Crystal	System	Method	Remark	Isotropic ⁷³Ge hyperfine constant [MHz]	⁷³Ge axial hyperfine parameter b (defined by A∥ = a + 2b) [MHz]
germanium-I	substitutional ruthenium dopant, at the measured lattice, charge -1, spin 1/2, about C3v symmetry, nucleus: Ge with 4 Ge at 2.44 to 2.45 Å, 8.08 Å from the atom with the most spin, mean of 3 alike	r²SCAN on HSE06 geometries	sensitive to the k-mesh; the isotropic part lacks core polarization	-10.6	-0.28